When tetragonal Ca-Pd-Zn compound CaPd8Zn4 (I4/mmm) is calculated with DFT (r2SCAN), the (ρλ)_max (worst transport axis) is 16.5 ×10⁻¹⁶ Ω m². When tetragonal Ti-Mn compound Ti2Mn (I4/mmm) is calculated with DFT (r2SCAN), the mean atoms-in-molecules (AIM) charge on Ti is 0.83 e and the mean atoms-in-molecules (AIM) charge on Mn is -1.65 e.